{"formula": "VIrGa", "sg": "P-62m", "xc": "MACE-MPA-0 (machine-learned potential)", "volume [Å³/atom]": 14.3}